Calculated properties

erbium-doped TiO2 anatase with interstitial hydrogen (1 Er in place of Ti and 1 H_int in 16 formula units), lowest-energy arrangement found, stress-free, space group Pm, axes of the ideal anatase cell with a ≤ b, single domain at 0 K, clamped strain; r²SCAN+rVV10 with PBEsol's Born charges and ε∞ (remark: this method missed its lab check); permittivity between fields of ±1 MV/cm (along a): 53.8; polarization induced by 1 MV/cm (along a): 4.68 μC/cm²; energy density stored at 1 MV/cm (along a): 2.32 J/cm³
(Sc, Sb) co-doped anatase TiO2 (1 Sc_Ti + 1 Sb_Ti in 16 f.u.), lowest-energy arrangement found, stress-free, space group Pm, axes of the ideal anatase cell with a ≤ b, single domain at 0 K, clamped strain; DFT (LDA) (remark: the same calculation in r2SCAN+rVV10 missed its lab check); permittivity between fields of ±1 MV/cm (along a): 53.3; polarization induced by 1 MV/cm (along a): 4.63 μC/cm²; energy density stored at 1 MV/cm (along a): 2.27 J/cm³
TiO2 in the rutile structure with P on 1 of the Ti sites and N on 1 of the O sites in 16 formula units, clamped single-domain crystal at 0 K, lowest-energy atomic arrangement found, optimized at zero stress, space group Cm, referred to ideal rutile axes a ≤ b; r²SCAN+rVV10 with PBEsol's Born charges and ε∞ (remark: this method missed its lab check; the rutile cell is partly reconstructed; the rutile cell can't hold a distortion that may lower it; the cell is polar, so this may be a frozen ferroelectric's response; undoped rutile TiO2 comes out much too soft); permittivity between fields of ±1 MV/cm (along c): 139; polarization induced by 1 MV/cm (along c): 12.18 μC/cm²; energy density stored at 1 MV/cm (along c): 5.89 J/cm³
perovskite NaTaO3, (110) film at +2% biaxial strain, space group Pna21, pseudocubic axes a ≤ b, single domain at 0 K and fixed strain; DFT-PBEsol (remark: the same calculation in r2SCAN+rVV10 missed its lab check; functionals disagree on how polar it is; the cell is polar, so this may be a frozen ferroelectric's response; the soft mode is very sensitive to the pseudopotentials); permittivity between fields of ±1 MV/cm (normal to the film): 117; polarization induced by 1 MV/cm (normal to the film): 10.26 μC/cm²; energy density stored at 1 MV/cm (normal to the film): 4.93 J/cm³
perovskite-type BaZrO3 in which scandium replaces 1 of the zirconium atoms and fluorine replaces 1 of the oxygen atoms in 8 formula units, stress-free Pm cell, most stable ordering found, pseudocubic frame with a ≤ b ≤ c, single-domain state at 0 K, strain held fixed; DFT (LDA) (remark: not checked against measurements; the cell is polar, so this may be a frozen ferroelectric's response); permittivity between fields of ±1 MV/cm (along b): 45.6; polarization induced by 1 MV/cm (along b, in the stiffer sense): 3.94 μC/cm²; energy density stored at 1 MV/cm (along b, in the stiffer sense): 1.96 J/cm³; polarization induced by 1 MV/cm (along b, in the softer sense): 3.96 μC/cm²; energy density stored at 1 MV/cm (along b, in the softer sense): 1.97 J/cm³
(Mg, Sb) co-doped anatase TiO2 (4 Mg_Ti + 8 Sb_Ti in 12 f.u.), lowest-energy config. found, zero-stress cell, s.g. Cm, ideal-anatase axes a ≤ b, monodomain, const. strain, 0 K; DFT-PBEsol (remark: the same calculation in r2SCAN+rVV10 missed its lab check; the gap is narrow, which makes responses unsure); permittivity between fields of ±1 MV/cm (along a): 10.3; polarization induced by 1 MV/cm (along a): 0.82 μC/cm²; energy density stored at 1 MV/cm (along a): 0.41 J/cm³
(111)-oriented BaTiO3/CaTiO3 perovskite superlattice, 1 and 1 cation planes in turn, stress-free, space group R3, pseudocubic axes a ≤ b ≤ c, single domain at 0 K and fixed strain; r²SCAN+rVV10 with PBEsol's Born charges and ε∞ (remark: this method missed its lab check; the cell is polar, so this may be a frozen ferroelectric's response); permittivity between fields of ±1 MV/cm (normal to the layers): 65.1; polarization induced by 1 MV/cm (normal to the layers, in the stiffer sense): 5.46 μC/cm²; energy density stored at 1 MV/cm (normal to the layers, in the stiffer sense): 2.71 J/cm³; polarization induced by 1 MV/cm (normal to the layers, in the softer sense): 5.89 μC/cm²; energy density stored at 1 MV/cm (normal to the layers, in the softer sense): 3.01 J/cm³
perovskite-phase BaZrO3 with 1 zinc and 2 tantalum co-substituted for zirconium in every 8 formula units, most stable configuration found, fully relaxed (zero stress), space group P4/mmm, a ≤ b ≤ c in pseudocubic setting, single domain, clamped, 0 K; r²SCAN+rVV10 with PBEsol's Born charges and ε∞ (remark: not checked against measurements; its symmetry isn't settled); permittivity between fields of ±1 MV/cm (along c): 54.3; polarization induced by 1 MV/cm (along c): 4.72 μC/cm²; energy density stored at 1 MV/cm (along c): 2.31 J/cm³
TiO2 (anatase, 16 f.u.) with Bi on 1 of the Ti sites and F on 1 of the O sites, most stable configuration found, cell and ions fully relaxed, P1 symmetry, ideal anatase axes (a ≤ b), single-domain response at fixed strain, T = 0 K; DFT (LDA) (remark: the same calculation in r2SCAN+rVV10 missed its lab check; functionals give different space groups; the cell is polar, so this may be a frozen ferroelectric's response); permittivity between fields of ±1 MV/cm (along b): 77.1; polarization induced by 1 MV/cm (along b, in the stiffer sense): 5.47 μC/cm²; energy density stored at 1 MV/cm (along b, in the stiffer sense): 2.56 J/cm³; polarization induced by 1 MV/cm (along b, in the softer sense): 8.01 μC/cm²; energy density stored at 1 MV/cm (along b, in the softer sense): 2.67 J/cm³